Simulation summary

CdI₃ (C2) by PBEsol → enthalpy of formation -0.65 eV atom⁻¹
MgS₂Se₄Zn₅ (Cm) by HSE06 → theoretical energy band gap 2.73 eV